First-principles data

r2SCAN+U run on Ni2FeAsO6 (R3, no. 146) finished: electron mass (in the ab plane) = 8.2 m_e
r2SCAN+rVV10 run on K2TlInBr6 (R3, no. 146) finished: electron mass (in the ab plane) = 0.63 m_e, electron mass (along c) = 0.70 m_e
DFT (r2SCAN) run on Zn2(HPO3)2·5H2O (P-1, no. 2) finished: electron mass (at 14° from c) = 0.95 m_e, electron mass (at 24° from the normal to the ac plane) = 1.0 m_e, electron mass (at 20° from a) = 1.6 m_e
DFT (r2SCAN) run on K3InC12O12F18 (P-3, no. 147) finished: electron mass (in the ab plane) = 34 m_e
DFT (r2SCAN) run on FrCuScF6 (Imma, no. 74) finished: electron mass (along a) = 8.9 m_e, electron mass (along c) = 30 m_e
r2SCAN+rVV10 run on BaYAlS4 (P21/m) finished: electron mass (at 2° from [10−1]) = 0.51 m_e, electron mass (along b) = 0.66 m_e, electron mass (at 18° from [101]) = 1.0 m_e
r2SCAN+U run on Ca2MoF8 (C2/m) finished: electron mass (along b) = 0.66 m_e
r2SCAN+rVV10 run on NbAtCl3 (Immm, no. 71) finished: electron mass (along c) = 1.9 m_e, electron mass (along b) = 4.2 m_e, electron mass (along a) = 5.7 m_e